Calculations on ZrMnCoGe in F-43m (+3% (001) biaxial strain) with SevenNet-0 (machine-learned potential) yield an energy relative to the unstrained cell of 1.446 meV/atom and a mean in-plane stress, positive in tension of 1.042 GPa.

With MACE-MPA-0+D3(BJ) (machine-learned potential), we obtain for laitakarite (Bi4Se3) (uniaxially strained by -4.5% along [1-100], zero transverse strain) an energy relative to the unstrained cell of 14.95 meV/atom and a uniaxial stress, positive in tension of -3.604 GPa.

With r2SCAN+D4, we obtain for cubic BP (+1.5% shear deformation between [110] and [001]) an energy relative to the unstrained cell of 1.636 meV/atom and a shear stress of 3.043 GPa.

With r²SCAN, we obtain for CaAl2Te4 in P4/nbm (-0.5% (001) biaxial strain) an energy relative to the unstrained cell of 0.291 meV/atom and a mean in-plane stress, positive in tension of -0.294 GPa.

With r2SCAN+rVV10+SOC, we obtain for Cd3HgS2Te2 in P3m1 (uniaxially strained by +1% along [0001]) an energy relative to the unstrained cell of 0.542 meV/atom and a uniaxial stress, positive in tension of 0.593 GPa.

With PET-OMat-S (machine-learned potential), we obtain for MgAg2SnS4 in P-42m (-3% biaxial strain in the (001) plane, other dimensions held) an energy relative to the unstrained cell of 15.94 meV/atom and a mean in-plane stress, positive in tension of -3.724 GPa.

With MACE-MPA-0 (machine-learned potential), we obtain for Cs3PS3 in R3m (uniaxially strained by +1.5% along [1-100], zero transverse strain) an energy relative to the unstrained cell of 0.504 meV/atom and a uniaxial stress, positive in tension of 0.296 GPa.

Calculations on CoPt3 in C2/m (+1.2% (001) biaxial strain) with MEAM (force field) yield an energy relative to the unstrained cell of 3.818 meV/atom and a mean in-plane stress, positive in tension of 3.519 GPa.

With MS-PBEl, we obtain for rutile-type ZrO2 (+1% (001) biaxial strain) an energy relative to the unstrained cell of 2.388 meV/atom and a mean in-plane stress, positive in tension of 3.168 GPa.

Calculations on BeTe in F-43m (+1.2% (110) biaxial strain) with r²SCAN yield an energy relative to the unstrained cell of 2.727 meV/atom and a mean in-plane stress, positive in tension of 1.597 GPa.

Calculations on Cs2SnHgBr6 in R-3 (biaxially strained by +3.6% in the (0001) plane, cell otherwise fixed) with MACE-MPA-0+D3(BJ) (machine-learned potential) (remark: doubtful) yield an energy relative to the unstrained cell of 15.51 meV/atom and a mean in-plane stress, positive in tension of 1.690 GPa.

With r2SCAN+rVV10, we obtain for 2H-SnS2 in P-3m1 (-0.8% biaxial strain in the (10-10) plane) an energy relative to the unstrained cell of 0.903 meV/atom and a mean in-plane stress, positive in tension of -0.719 GPa.

Calculations on K3NaMoWO8 in P3m1 (-0.5% uniaxial strain along [11-20]) with SOGGA yield an energy relative to the unstrained cell of 0.092 meV/atom and a uniaxial stress, positive in tension of -0.191 GPa.

Calculations on Ca3GaO in Pm-3m (+0.8% (001) biaxial strain) with MACE-MPA-0 (machine-learned potential) yield an energy relative to the unstrained cell of 0.635 meV/atom and a mean in-plane stress, positive in tension of 0.568 GPa.

With GGA-PBEsol, we obtain for ScAl2CNO in R-3m (+3% uniaxial strain along [11-20], other dimensions held) an energy relative to the unstrained cell of 11.09 meV/atom and a uniaxial stress, positive in tension of 10.41 GPa.

With r²SCAN, we obtain for NaGaAs in C2/m (-1% (001) biaxial strain) an energy relative to the unstrained cell of 1.146 meV/atom and a mean in-plane stress, positive in tension of -0.807 GPa.